As measured, Zn4InGaO7 (amorphous) has an optical gap of 2.85 eV (298 K, nominal target composition, film Zn content differs, Tauc plot). HSE06 predicts that Zn<sub>4</sub>InGaO<sub>7</sub> (space group P6<sub>3</sub>/mmc) (-3.6% equibiaxial strain in (11-20)) has a calculated bandgap energy of 2.8 eV.
HSE06+D3 predicts that InGaSe2 (space group P3m1) (at 2 GPa) has a calculated bandgap energy of 1.3 eV.
r2SCAN predicts that ScInW2N6 (space group Pm) has a calculated bandgap energy of 1.7 eV.
HSE06 gives V<sub>6</sub>Pd<sub>2</sub>CuAu (space group Amm2) (ε_[001] = -1%, uniaxial) a calculated bandgap energy of 0.0 eV.
rMS-RPBEl predicts that HfNbNi (space group P4/nmm) has a calculated bandgap energy of 0.0 eV.
vdW-DF3-opt1 predicts that AlB3N4 (space group P-4m2) (+1.5% uniaxial strain along [110]) has a calculated bandgap energy of 3.2 eV.
Measurements on unstrained SrO (Fm-3m) find a band gap of 5.7 eV. PBEsol gives rock salt SrO (space group Fm-3m) ([001]–[110] shear strain: +1.2%) a calculated bandgap energy of 3.1 eV.
HSE06 gives W<sub>3</sub>Mo<sub>3</sub>SnGe (space group R3) (in the Nb<sub>3</sub>Mo<sub>3</sub>SnGe lattice) a calculated bandgap energy of 0.0 eV.
HSE06 predicts that ordered ScTe<sub>0.5</sub>S<sub>0.5</sub> (space group P6<sub>3</sub>/mmc) has a calculated bandgap energy of 0.0 eV.
r²SCAN+rVV10+SOC predicts that In<sub>2</sub>PbGeTe<sub>2</sub> (space group Cm) (remark: doubtful: so small a gap may close between the k-points) has a calculated bandgap energy of 0.1 eV.
HSE06 predicts that Rb<sub>2</sub>Na<sub>2</sub>STe (space group P4mm) (in the Cs<sub>2</sub>Na<sub>2</sub>STe lattice) has a calculated bandgap energy of 2.5 eV.
M11-L gives Be<sub>4</sub>CdTe<sub>5</sub> (space group I-4m2) (ε_[001] = +0.8%, uniaxial) (remark: doubtful: the k-points may have missed a band edge, or a crossing of bands) a calculated bandgap energy of 2.5 eV.